Simulation summary

GeO2Se2Sr2 (C2/m, no. 12), fixed Sr2GeO2S2 cell
functional: r2SCAN
average nearest-neighbor distance: 2.205 Å
average distance from the Se site to its 2 nearest neighbors: 2.629 Å

Ru3Ge (P63/mmc)
functional: PBEsol
DOS within ~0.2 eV of EF: 1.488 states/eV per atom